{"compound": "Nb3Si(110) on AlF3(01-12)", "method": "r²SCAN+rVV10", "remark": "this method failed a lab check: work of separation", "work of separation [J/m²]": 1.09}
{"compound": "Ca(111)–B-ended VB2(0001) interface", "method": "r²SCAN+rVV10", "work of separation [J/m²]": 3.36, "work of adhesion (at most twice the metal's surface energy) [J/m²]": 1.12, "contact angle [degrees]": 0, "spacing [Å]": 2.04}